amorphous In2O3 capped with amorphous HfO2, In atom (bonded to 5 O at 2.03 to 2.50 Å; 2.4 Å from the defect's centre; 3.1 Å into the amorphous In2O3 from the interface) at an O vacancy (charge 0; 1.3 Å into the amorphous In2O3 from the interface) in a stack; PBEsol ΔSCF on HSE06 geometries (remark: atoms' shifts narrowly missed their lab check; one small model of the interface); In 3d BE shift vs. the same atom without the defect 0.10 eV; In 3d core-level shift in the initial-state approximation, with respect to the same atom in the absence of the defect 0.42 eV; final-state term of ΔEB(In 3d) relative to the same atom in the defect-free model -0.32 eV
amorphous Al2O3 capped with amorphous HfO2, Hf atom (bonded to 6 O at 2.07 to 2.26 Å and 1 Al at 3.10 Å; 2.1 Å from the defect's centre; 1.4 Å into the amorphous HfO2 from the interface) at an O vacancy (charge 0; 0.1 Å into the amorphous Al2O3 from the interface) in a stack; HSE06 (remark: one small model of the interface; a lower structure may be missing); hafnium partial atomic charge (IAO scheme, ground state) 1.45 e
decomposition of SiClF3* to SiF3* + Cl* over silicon-terminated tetragonal WSi2(112) with preadsorbed fluorine (9.6 atoms/nm²), 1.24 nm² cell; harmonic transition-state theory on r²SCAN+rVV10//rev-vdW-DF2 (remark: the same calculation in rev-vdW-DF2 missed its lab check on clean surfaces' barriers; the surface itself rearranges; the barrier may be too high, as the path starts above the reactants' lowest state; the layer rearranges into a higher form than its reference, and a lower one may exist; may include a further rebuilding of the surface); log10(k1/s⁻¹), forward step, T = 200 °C -12.5; log10(k1/s⁻¹), forward step, T = 300 °C -8.2; log10(k1/s⁻¹), forward step, T = 400 °C -5.2
initially bare Rh(111), after adsorbing 16.1 N per nm², reaction N(g) → N(surface), 0.75 nm² cell; r²SCAN+rVV10 (remark: this method missed its lab check; a rebuilt layer, which a real surface needn't reach; r2SCAN+rVV10's magnetism here may be an artefact); mean reaction energy between zero coverage and this coverage -4.44 eV
Cl_1 on Mg(0001); PBEsol (remark: not checked against measurements); E_ads (vs. isolated atom, negative = bound) -4.271 eV
4H-SiC, silicon-on-carbon antisite defect paired with a carbon self-interstitial, 4H polytype, charge +1, spin 1/2, on the quasi-cubic site of C, about Cs symmetry, nucleus: C with 1 C at 1.43 Å and 3 Si at 1.80 to 1.91 Å, part of the defect and with the most spin; DD-PBE0 on HSE06 geometries (remark: this charge is never the stable one); carbon-13 contact hyperfine coupling 58.6 MHz; dipolar part of the ¹³C hyperfine interaction, (A∥ − A_iso)/2 53.4 MHz; spin density integrated over the atom's Voronoi cell 0.533 electrons
monoclinic ZrO2, zirconium-site silicon paired with zirconium-site silicon, charge 0, atom: O with 2 Si at 1.67 to 1.87 Å and 1 Zr at 2.31 Å, 1.7 Å from the defect; PBEsol ΔSCF on r²SCAN geometries (remark: such values missed their lab check); O 1s core-level shift relative to the same site in the perfect crystal 1.09 eV; O 1s core-level binding energy shift relative to the average over O sites in the perfect crystal 0.87 eV
HfZrO4 (Pc), Cr on Hf's site, polar orthorhombic phase, Hf and Zr in alternate (001) planes, charge +1, spin 1/2, about C1 symmetry, nucleus: Cr with 6 O at 1.61 to 2.13 Å, part of the defect and with the most spin; r²SCAN on HSE06 geometries (remark: transition-metal guests' couplings missed their lab check; may be spin-contaminated; the orbital term is left out, and may be large; in a test radical the isotropic part was over 25% off the all-electron value); anisotropic hyperfine constant b of ⁵³Cr (A∥ = a + 2b) 25.1 MHz
CdF2(111) surface, reaction Cd* + F* + SiH4(g) → CdH* + SiH3F(g) at a top Cd atom (originally bonded to 7 F), 1.50 nm² cell; rev-vdW-DF2//r²SCAN+rVV10 (remark: not checked against measurements; a state may be metastable); reaction energy of the ligand's uptake 0.14 eV
am-HfO2 with a surface OH concentration of 6.7 per nm², F atom (bonded to Ti; accepting an H bond from O; one of 3 alike) of intact adsorbed TiF4, coverage 0.84 per nm²; HSE06 ΔSCF on r²SCAN+rVV10 geometries (remark: its lab check passed, but had no case like this; one small patch, and a learned potential made the glass; partly dissociated, with a bond stretched by over 18%; a bond of the surface opens); EB(F 1s) (adsorbate-free surface E_vac = 0, calibrated to one experimental line) 689.47 eV
cubic Sc2O3 (Ia-3), silver at an interstitial site; r²SCAN with HSE06 band edges (remark: a further charge may be stable; a lower state may be missing); highest stable charge state 3 e
a-HfO2 on monolayer MoS2, O atom (bonded to 1 H at 0.96 Å and 2 Hf at 2.10 to 2.16 Å; bonded to the added H; 1.1 Å into the amorphous HfO2 from the interface) at Cl on S's site with added H (charge 0; spin moment 2 μB; 0.5 Å into the monolayer MoS2 from the interface) in a stack; HSE06 on HSE06+D3(BJ) geometries (remark: one small model of the interface); oxygen partial atomic charge (IAO scheme, ground state) -0.75 e
gaseous WF5(OtBu), name: (tert-butoxo)pentafluorotungsten; binary-encounter-Bethe (BEB) theory on G0W0 levels//ωB97X-D3(BJ) (remark: not checked against measurements); maximum total electron-impact ionization cross section 21.7 Å²; electron kinetic energy at the ionisation cross-section peak (E_peak) 97 eV
beta-Ga2O3 (C2/m), oxygen-site chlorine paired with gallium-site iron, in its lowest form at each charge; HSE06 (remark: the supercell may bias an open shell's anisotropy; not checked against measurements); change in defect formation energy at -1.5% volumetric strain under hydrostatic deformation, charge state +1, Fermi level at the VBM 193 meV; change in defect formation energy at +1.5% volumetric strain under hydrostatic deformation, charge state +1, Fermi level at the VBM -189 meV; change in defect formation energy at -2% biaxial strain in the (001) plane for charge state +1, with the Fermi level at the VBM 273 meV; change in defect formation energy at +2% biaxial strain in the (001) plane for charge state +1, with the Fermi level at the VBM -150 meV; formation energy change ΔE_form at the VBM for defect charge +1 (uniaxial stress ∥ [100], -1% strain) 15 meV; formation energy change ΔE_form at the VBM for defect charge +1 (uniaxial stress ∥ [100], +1% strain) -14 meV
diffusion of the pair of substitutional Al and a vacancy on Ti sites along the Σ3 (111)[1-10] symmetric tilt grain boundary in rock-salt TiN; PBEsol (remark: not checked against measurements); segregation energy referenced to the identical defect in bulk TiN (negative values favor segregation) 0.01 eV
the reaction Si3H8* → SiH3SiH2* + SiH3* on Ni/Si-terminated NiSi(111) precovered with 1.9 (EtCp) per nm², 1.54 nm² cell; rev-vdW-DF2 (remark: this method missed its lab check on clean surfaces' barriers; the barrier may be too high, as the path starts above the reactants' lowest state; the saddle has no imaginary mode on a rigid slab; an earlier saddle may be higher); transition-state energy relative to the adsorbed reactant 0.67 eV; reverse reaction barrier with respect to separately adsorbed products 2.09 eV; transition-state level on the energy profile, with the gas-phase reactant as zero 0.04 eV
amorphous Ga-Zn-O with Ga:Zn = 1:2, O atom (bonded to 1 Ga and 3 Zn; 3.08 Å from the defect) at an O vacancy holding one H (charge +1; as H on metal; the missing O was bonded to 4 Zn; nearest metals Zn at 1.7 Å, Zn at 2.0 Å, Zn at 2.2 Å, Zn at 2.7 Å and Zn at 3.2 Å); r2SCAN (remark: not checked against measurements; a learned potential made the glass; without the cell's charged background, about 0.2 eV higher per unit of positive charge; with the core hole its sign may differ); initial-state chemical shift of the O 1s binding energy from its mean in the defect-free film 0.22 eV; ΔEB(O 1s, initial state) with respect to the same site in the defect-free cell 0.06 eV
cubic BAs (F-43m), Be on B's site next to interstitial H, charge 0; r2SCAN (remark: such values missed their lab check; one k-point can split like atoms by about 0.3 eV); initial-state As 3d core-level binding-energy shift relative to the perfect crystal (single atom 2.0 Å from the defect center, lower value of the 2 inequivalent sites at that distance) -0.22 eV; initial-state chemical shift of the arsenic 3d binding energy, referenced to the perfect lattice, for the atom with the higher value of 2 distinct kinds lying 2.0 Å from the centre of the defect 0.53 eV; initial-state As 3d core-level binding-energy shift relative to the perfect crystal, averaged over 2 atoms 2.5 Å from the defect center -0.55 eV; initial-state As 3d core-level binding-energy shift relative to the perfect crystal, averaged over 2 atoms 3.5 Å from the defect center 0.08 eV; As 3d binding energy shift relative to defect-free bulk in the initial-state approximation (single atom 5.0 Å from the defect centre) 0.16 eV
amorphous In-Ga-Zn oxide (In:Ga:Zn = 3:2:1), O atom (bonded to 2 In and 1 Ga; 3.27 Å from the defect) at an O vacancy holding one H (charge +1; as H on metal; the missing O was bonded to 2 In and 1 Ga; nearest metals Ga at 1.8 Å, In at 2.2 Å, In at 2.3 Å, In at 3.6 Å and Ga at 3.7 Å); r2SCAN (remark: such values missed their lab check; a learned potential made the glass); ¹⁷O QCC (C_Q) 5.57 MHz; quadrupole asymmetry parameter η 0.24
Co(CH2CHCH2)(CO)3(ad) → Co(CH2CHCH)(CO)3(ad) + H(ad) on Co/Si-terminated CoSi(100) precovered with N(CH3)2 at 2.6 × 10¹⁴ cm⁻², 1.56 nm² cell; rev-vdW-DF2; C-H bond length in the transition state (breaking bond) 1.47 angstrom; magnitude of the imaginary vibrational wavenumber at the saddle point, slab kept rigid 507 cm⁻¹; q_ads(TS), net Bader charge -0.83 e; ZPE correction to Ea,fwd -0.13 eV
Si–Si cleavage step in silicon wet etching by aqueous HF2⁻ with NH4⁺ (cluster model SiH(OH)2-SiH3), 3 further explicit waters, etchant at 1 mol/L, its parts already together, associative path; DLPNO-CCSD(T)/CBS//B3LYP-D4 plus ωB97M-V/SMD solvation (remark: this method missed its lab check); ΔG(separated reactants → reactant complex) at 25 °C 18.7 kJ/mol; ΔG_TS1 relative to the sum of the isolated reactants (Si–F bond making, T = 25 °C) 54.3 kJ/mol; G(first intermediate, adduct) − G(separated reactants) at 25 °C 45.6 kJ/mol; Gibbs energy change from the separated reactants to transition state 2 (Si–Si bond scission) at 25 °C 66.7 kJ/mol; G_rel of intermediate 2 after bond scission and attachment of a new group to the center (25 °C, reference: separated reactants) 48.2 kJ/mol; relative Gibbs energy of the post-reaction complex (25 °C, separated reactants as zero) -116.9 kJ/mol
the reactant complex of the gas-phase reaction Mo(cyclo[CH2CHCHCHCHCHCH])(CO)2 + Si(OH)(OSiH3)3 → MoH(OSi(OSiH3)3)(cyclo[CH2CHCHCHCHCHCH])(CO)2, singlet; second reactant: a molecular model of a lone silanol; surface modeled: silica; ωB97M-V//ωB97X-D3(BJ) (remark: not checked against measurements); enthalpy at 298 K with respect to the infinitely separated reactants -131.7 kJ/mol
(0001) surface of β-Si3N4 covered with NH2 (6.0 nm⁻²) and NH (6.0 nm⁻²), reaction N-H* + B(OiPr)3 → N-B(OiPr)2* + iPrOH (first ligand exchange), 1.50 nm² cell; RPBE//r²SCAN+rVV10 (remark: r2SCAN+rVV10 missed its lab check on barriers; a higher saddle may lie on the way); Ea (from the adsorbed state) 2.04 eV; ETS relative to the separated reactants 2.52 eV; Ea,rev (from adsorbed products) 1.55 eV; overall Ea (max. rise from any state to a later state, incl. desorption) 2.52 eV
Ru(OH)F4 + H2O → Ru(OH)2F3 + HF (gas-phase protonolysis); transition-state theory with Eckart tunneling on ωB97M-V//ωB97X-D3(BJ) (remark: this method missed its lab check on rates; needs a change of spin, so may be far slower; overstated, as the saddle lies below the reactants); log10 P_rxn per collision at 100 °C, quartet path, k∞ limit 0.0; log10 P_rxn per collision at 200 °C, quartet path, k∞ limit -0.2; log10 P_rxn per collision at 300 °C, quartet path, k∞ limit -0.7; log10 P_rxn per collision at 400 °C, quartet path, k∞ limit -1.3
the aqueous cleavage of the Hf-O bond of HfF3-OSi(OH)3 (a cluster model of a silicate of Hf) by HCl, 3 further explicit waters, etchant at 1 mol/L, its parts already together, a path on which the metal first binds the new group; ωB97M-V/SMD//B3LYP-D4 (remark: this method missed its lab check; the metal has fewer neighbors than in many solids, so may react far more easily than its film; the metal may hold too few waters; ωB97M-V's barriers on metals are below measured ones; forms with a further bridge, which can be much lower, were left out); free energy of activation ΔG_act (25 °C, max. rise from reactants or any prior minimum) 39.1 kJ/mol; base-10 logarithm of the per-bond Eyring rate in s⁻¹ at 25 °C and a pre-associated etchant concentration of 1 mol L⁻¹ 5.9
2H-MoTe2 (P6_3/mmc), nickel at an interstitial site; HSE06 (remark: a lower state may be missing; less sure for a partly filled d or f shell; a charge may not be stable; this method missed its lab check); transition level ε(0/1−) measured from the VBM 1.14 eV; transition level ε(0/1−) measured down from the CBM 0.07 eV
diamond cubic Si (Fd-3m), interstitial Ta, charge +2, 3 unpaired electrons; HSE06; interatomic separation r(Ta-Si) for the 4 Si atoms closest to Ta 2.49 angstrom; Ta–Si bond-stretching force constant (4 nearest Si neighbours) 7.6 eV/Å²; tantalum–silicon separation for the 5th to 10th closest neighbouring silicon atoms 2.77 angstrom; radial spring constant between tantalum and the 5th to 10th closest silicon atoms 3.4 eV/Å²
luzonite-type Ga0.75Al0.25As, gallium-site strontium, an ordered alloy; HSE06; minimum Sr–As interatomic distance in charge state 0 2.87 angstrom; distance of the Sr atom from the lattice site, charge 0 0.52 angstrom; minimum Sr–As interatomic distance in charge state -1 2.85 angstrom; distance of the Sr atom from the lattice site, charge -1 0.56 angstrom
hydroxylated (0001) surface of α-Al2O3 at a bridging OH coverage of 15.3 nm⁻², band of the symmetric Mo-Cl stretch of Cl bonded to Mo (mixed with the motion of the slab's own bonds; skeletal bend at Mo bonded to three Cl and two O; one mode per cell) at the reacting site after the step O-MoCl4* + H2O → O-MoCl3(OH)* + HCl (earlier: MoCl5 binds at O-H and loses Cl as HCl), 1.4 nm² cell; rev-vdW-DF2 (remark: such values missed their lab check in r2SCAN+rVV10; the product may have lower forms; less sure, as it couples to atoms that were held); wave number (harmonic) 346 cm⁻¹
SiO2 on the polar faces of 4H-SiC, O atom (bonded to 1 H at 1.02 Å and 2 Si at 1.76 to 1.81 Å; bonded to the added H; 2.7 Å into the amorphous SiO2 from the interface at the Si face (0001) of 4H-SiC) at an O vacancy with added 2 H (charge +2; 1.2 Å into the amorphous SiO2 from the interface at the Si face (0001) of 4H-SiC) in a stack; r²SCAN ΔSCF on HSE06 geometries (remark: atoms' shifts narrowly missed their lab check; one small model of the interface; the passivant doesn't stay bonded at the defect); oxygen 1s binding energy minus its average over the interior of the amorphous SiO2 lacking the defect 2.61 eV
Ir-on-Ir(211) thermal ALD with a CpIr(CH2=CHCH=CH2) half-cycle followed by the O3 half-cycle, doses: 10 Pa for 2 s then 100 Pa for 10 s, with 5 s purges; a mean-field microkinetic model on optB88-vdW//rev-vdW-DF2 (worse than guessing on published processes) (remark: this model missed its lab check; every site acts as a step edge in the model; the precursor already loosens a ligand as it lands; the model has no sink for the precursor's carbon, so any that stays limits growth; crowding rests on a rough rule; saturation is unsure, as dense layers rebuild the surface; self-limited growth; the outcome rests on a by-product's vapour pressure, which is very unsure); net growth per cycle (GPC) of Ir at 400 °C 9.7 atoms/nm²
zero-bias MIM junction of FE Hf0.5Zr0.5O2(001) (Pca2_1) with Mo(110) on both sides, 8 cation planes thick, ordered alloy, bcc Mo strained to fit the film, abrupt single-domain model, polarization counted from cubic fluorite, polarized from bottom to top, with one added O atom between cation planes 6 and 7 from the bottom, one per 79 Å², neutral cell, planes counted from the interface that the polarization points away from; r²SCAN+rVV10 (remark: not checked against measurements); avg. cation Bader charge, cation plane no. 7 2.65 e; avg. cation Bader charge, cation plane no. 8 2.35 e